Compound; Space group; Case; Functional; Bulk modulus B0 [GPa]; measured
Al3As2Sb; Pm, #6; -; DFT-PBE; 60; -
KBa4P3O; I4/mcm; -; SevenNet-0 (machine-learned potential); 28; -
Ti; Fm-3m; -; DFT-PBE; 108; Ti (phase not stated): bulk modulus = 109.5 GPa (80 K)
MgZn5O6; Cm, #8; -; MACE-MPA-0+D3(BJ) (machine-learned potential); 139; -
W2C (ditungsten carbide); Pnnm, #58; -; DFT-PBEsol; 356; -
SrSnO3; Pm-3m; on the lattice of SrTiO3; WC; 275; -
Mg4S3Te; P3m1; -; MACE-MPA-0 (machine-learned potential); 47; -
PbAl2ZrO6; P4/mmm, #123; -; MACE-MPA-0+D3(BJ) (machine-learned potential); 180; -
Mn2HfTiO6; R3; -; SevenNet-0 (machine-learned potential); 142; -
Hf2Ag; Cmmm, #65; -; SevenNet-l3i5 (machine-learned potential); 103; -
trigonal tellurium; -; -; DFT-PBE; 21; bulk modulus = 23.3 GPa (298 K)
bcc arsenic; -; under 0.5 GPa; DFT-PBE; 88; As (R-3m) at ambient pressure: bulk modulus = 63.1 GPa (298 K)